First-principles data

reaction Ti(CH3)2Cp2(g) + 7 AlH3(N(CH3)3)(g) → Al3Ti(s) + 2 AlCp(g) + 2 AlH2(CH3)(g) + 7 N(CH3)3(g) + 17/2 H2(g) / ωB97M(2) with measured sublimation enthalpies and rev-vdW-DF2's formation energy of the solid (remark: the same calculation in ωB97M-V missed its lab check) / reaction enthalpy ΔH at T = 298 K 4.19 eV
reaction Ru(acac)2(CO)2(g) + 25/2 O2(g) → Ru(s) + 12 CO2(g) + 7 H2O(g), acac: acetylacetonate / ωB97M-V with measured sublimation enthalpies (remark: this method missed its lab check) / reaction enthalpy ΔH at T = 298 K -54.04 eV